Simulation summary

r²SCAN + spin-orbit coupling + Boltzmann transport with a constant relaxation time predicts that alpha-gold monoselenide (r²SCAN geometry, b < c < a setting) (remark: the same calculation in r2SCAN missed its lab check on Hall coefficients for a constant mean free path; without dispersion, so weakly bound layers or chains may lie too far apart; a component's sign depends on the scattering that is assumed; so anisotropic that a polycrystal's value can lie far from the mean; numerically unsure, as it hardly conducts in one direction) has a directionally averaged low-field Hall coefficient R$_{0}$ at T = 295 K of -20.8 ×10⁻¹⁰ m³/C. LAK + Boltzmann transport with a constant relaxation time gives LaNi$_{2}$Si$_{2}$ in I4/mmm, tetragonal (r2SCAN-optimized geometry) (remark: the same calculation in r2SCAN missed its lab check on Hall coefficients for a constant mean free path) a normal Hall coefficient at 295 K (low field along a, negative for n-type conduction) of 1.84 ×10⁻¹⁰ m³/C, a 295 K low-field ordinary Hall coefficient (B along c, electrons negative, holes positive) of -1.83 ×10⁻¹⁰ m³/C and a directionally averaged low-field Hall coefficient R$_{0}$ at T = 295 K of 0.620 ×10⁻¹⁰ m³/C. r²SCAN + spin-orbit coupling + Boltzmann transport with a constant relaxation time predicts that La$_{3}$GaBr$_{3}$ in Pm-3m, cubic (r2SCAN-optimized geometry) (remark: the same calculation in r2SCAN missed its lab check on Hall coefficients for a constant mean free path; without dispersion, so weakly bound layers or chains may lie too far apart) has a low-field ordinary Hall constant at 295 K (positive if hole-like) of -5.11 ×10⁻¹⁰ m³/C. LAK + Boltzmann transport with a constant relaxation time predicts that CrB-type scandium monosilicide in Cmcm, orthorhombic (r2SCAN-relaxed structure, c < a < b) (remark: the same calculation in r2SCAN missed its lab check on Hall coefficients for a constant mean free path; so anisotropic that a polycrystal's value can lie far from the mean) has a normal Hall coefficient at 295 K (low field along a, negative for n-type conduction) of 0.478 ×10⁻¹⁰ m³/C, an ordinary Hall effect (OHE) coefficient in a weak b-axis magnetic field at 295 K (negative for electrons) of 3.48 ×10⁻¹⁰ m³/C, a 295 K low-field ordinary Hall coefficient (B along c, electrons negative, holes positive) of 7.57 ×10⁻¹⁰ m³/C and a directionally averaged low-field Hall coefficient R$_{0}$ at T = 295 K of 3.84 ×10⁻¹⁰ m³/C. PBEsol + Boltzmann transport with electron-phonon scattering gives L12 TiRh$_{3}$ (remark: the same calculation in r2SCAN missed its lab check on Hall coefficients for a constant mean free path) a low-field ordinary Hall constant at 295 K (positive if hole-like) of 2.53 ×10⁻¹⁰ m³/C and a μ$_{Hall}$ (T = 295 K, e-ph scattering only) of 23 cm²/(V s). r²SCAN + Boltzmann transport with a constant mean free path predicts that B2 LaMg (r2SCAN-optimized geometry) (remark: this method missed its lab check) has a low-field ordinary Hall constant at 295 K (positive if hole-like) of -0.903 ×10⁻¹⁰ m³/C. r²SCAN + Boltzmann transport with a constant relaxation time gives YPt$_{2}$Si in Pnma, orthorhombic (r²SCAN geometry, cell setting with c < b < a) (remark: this method missed its lab check on Hall coefficients for a constant mean free path) a normal Hall coefficient at 295 K (low field along a, negative for n-type conduction) of -5.59 ×10⁻¹⁰ m³/C, an ordinary Hall effect (OHE) coefficient in a weak b-axis magnetic field at 295 K (negative for electrons) of -4.21 ×10⁻¹⁰ m³/C, a 295 K low-field ordinary Hall coefficient (B along c, electrons negative, holes positive) of -5.14 ×10⁻¹⁰ m³/C and a directionally averaged low-field Hall coefficient R$_{0}$ at T = 295 K of -4.98 ×10⁻¹⁰ m³/C. r²SCAN + spin-orbit coupling + Boltzmann transport with a constant mean free path gives B1 lanthanum monoselenide (r2SCAN-optimized geometry) (remark: the same calculation in r2SCAN missed its lab check; without dispersion, so weakly bound layers or chains may lie too far apart) a low-field ordinary Hall constant at 295 K (positive if hole-like) of -2.85 ×10⁻¹⁰ m³/C. PBEsol + Boltzmann transport with a constant relaxation time gives BaNi2Ge2 in I4/mmm (r2SCAN structure) (remark: the same calculation in r2SCAN missed its lab check on Hall coefficients for a constant mean free path; so anisotropic that a polycrystal's value can lie far from the mean) a normal Hall coefficient at 295 K (low field along a, negative for n-type conduction) of 1.57 ×10⁻¹⁰ m³/C, a 295 K low-field ordinary Hall coefficient (B along c, electrons negative, holes positive) of 0.810 ×10⁻¹⁰ m³/C and a directionally averaged low-field Hall coefficient R$_{0}$ at T = 295 K of 1.32 ×10⁻¹⁰ m³/C. r²SCAN + spin-orbit coupling + Boltzmann transport with a constant mean free path predicts that LaNiIn4 in Cmcm (r2SCAN structure, axes a < c < b) (remark: the same calculation in r2SCAN missed its lab check; a component's sign depends on the scattering that is assumed) has a normal Hall coefficient at 295 K (low field along a, negative for n-type conduction) of -0.984 ×10⁻¹⁰ m³/C, an ordinary Hall effect (OHE) coefficient in a weak b-axis magnetic field at 295 K (negative for electrons) of 3.65 ×10⁻¹⁰ m³/C, a 295 K low-field ordinary Hall coefficient (B along c, electrons negative, holes positive) of 4.12 ×10⁻¹⁰ m³/C and a directionally averaged low-field Hall coefficient R$_{0}$ at T = 295 K of 2.26 ×10⁻¹⁰ m³/C. HSE06 + Boltzmann transport with a constant mean free path gives LaNiSn$_{2}$ in Cmcm, orthorhombic (r2SCAN-relaxed structure, a < c < b) (remark: the same calculation in r2SCAN missed its lab check) a normal Hall coefficient at 295 K (low field along a, negative for n-type conduction) of 7.11 ×10⁻¹⁰ m³/C, an ordinary Hall effect (OHE) coefficient in a weak b-axis magnetic field at 295 K (negative for electrons) of 2.15 ×10⁻¹⁰ m³/C, a 295 K low-field ordinary Hall coefficient (B along c, electrons negative, holes positive) of 0.823 ×10⁻¹⁰ m³/C and a directionally averaged low-field Hall coefficient R$_{0}$ at T = 295 K of 3.36 ×10⁻¹⁰ m³/C. PBEsol + Boltzmann transport with a constant mean free path predicts that SrCu$_{2}$Ge$_{2}$ in I4/mmm, tetragonal (r2SCAN-optimized geometry) (remark: the same calculation in r2SCAN missed its lab check) has a normal Hall coefficient at 295 K (low field along a, negative for n-type conduction) of 1.32 ×10⁻¹⁰ m³/C, a 295 K low-field ordinary Hall coefficient (B along c, electrons negative, holes positive) of -0.466 ×10⁻¹⁰ m³/C and a directionally averaged low-field Hall coefficient R$_{0}$ at T = 295 K of 0.724 ×10⁻¹⁰ m³/C.